Computed values

r²SCAN gives a Zn atom (bonded to 6 O; 3.46 Å from the defect) at an O vacancy (charge 0; the missing O was bonded to 2 In and 2 Ga; nearest metals In at 1.6 Å, Ga at 2.0 Å, Ga at 2.4 Å, In at 2.6 Å and Zn at 2.9 Å) in InGaZnO4 (amorphous) (remark: not checked against measurements; a learned potential made the glass; with the core hole its sign may differ) a Zn 1s XPS binding energy shift (initial-state approximation) referenced to the mean of all Zn sites in the defect-free film of -0.36 eV and an initial-state zinc 1s core-electron binding energy minus that of the same atom without the defect of 0.11 eV.